Computed values

A neutral H interstitial (Hᵢ) in SnGe₁₃ (R3m, no. 160) (42-atom cell) was studied in r²SCAN, where its largest shift of a host atom equals 0.506 Å. Within GGA-PBEsol, U2CoPtSn (Pmc21) is found to have a density of states within about 0.4 eV of the Fermi level of 2.068 states/eV per atom, a spin polarisation near the Fermi level of 53.48 % and a largest spin moment on one atom of 1.490 μB. Within GGA-PBEsol, a Mn-for-Fe substitution (Mn(Fe)) (next to 4 Co, 4 Fe and 4 Ni) in Fe₅CoPd₂Ni₂ (P4/mmm, no. 123) (5% Mn) is found to have a lattice constant a of 2.625 Å, a lattice constant c of 17.24 Å, a mean distance from the doped site to its 12 nearest neighbours of 2.515 Å and a change in volume per atom of 0.712 %. Within LDA, AlIn₃Ga₂Te₆ (Cm, no. 8) is found to have a theoretical band gap of 0.0 eV. CsInVCl₆ (P312, no. 149) was studied in HSE06 (remark: not the ground state), where its largest spin moment on one atom equals 2.615 μB. Within r2SCAN+SOC, the neutral N vacancy (V(N)) (next to 2 Hf and 4 Zr) in ordered Hf₀.₅Zr₁.₅N (P3̄m1, no. 164) (36-atom cell) is found to have a density of states within about 0.4 eV of the Fermi level of 0.662 states/eV per atom. A Li-for-Ni substitution (Li(Ni)) (next to 6 Fe, 2 Mn, 3 Ni and 1 Pt) in MnFe₂PtNi₂ (Pm, no. 6) (25% Li) was studied in HSE06, where its density of states within about 0.4 eV of the Fermi level equals 0.344 states/eV per atom, its spin polarisation near the Fermi level equals -35.71 %, its net spin moment of the cell equals 23.02 μB and its largest spin moment on one atom equals 3.983 μB. Within MS0, Ca₃YHf₂As₆ (C2/m, no. 12) is found to have a density of states within about 0.4 eV of the Fermi level of 0.267 states/eV per atom. Ba₂NF (101̄0) (R3̄m, no. 166) (3.4 Å film) was studied in HSE03 (remark: doubtful: the gap is so narrow that the bands may be crossed or inverted), where its theoretical band gap equals 0.1 eV. Within TM, the neutral Pt vacancy (V(Pt)) in FeIr₆Pt (P4/mmm, no. 123) (32-atom cell) is found to have a density of states within about 0.4 eV of the Fermi level of 1.130 states/eV per atom, a spin polarisation near the Fermi level of 15.35 % and a largest spin moment on one atom of 2.751 μB. ThPdPb (F4̄3m, no. 216) was studied in r²SCAN, where its lattice constant a equals 6.839 Å. The (11-20) surface of TiV2C2 (R-3m) (10.3 Å film) was studied in r²SCAN, where its surface energy equals 3.5 J/m2. Within r²SCAN, BaMg₅Pt₂ (010) (Immm, no. 71) (12.2 Å film) is found to have a density of states within about 0.2 eV of the Fermi level of 0.539 states/eV per atom. Within LDA, IrAsTe (001) (P2₁/c, no. 14) (12.4 Å film) is found to have an ionization energy of 4.9 eV. BaSrCuGe (R3m, no. 160) was studied in PET-OMAD-S (machine-learned potential) (remark: without LO-TO splitting), where its top optical phonon equals 187 cm-1. A Sn-for-Al substitution (Sn(Al)) (7-fold site) in Mg₃Ag₂Al₇ (R3̄m, no. 166) (1 in 28) was studied in r2SCAN+SOC (remark: doubtful: it includes the strain energy of another functional's geometry), where its substitution energy equals 0.5 eV.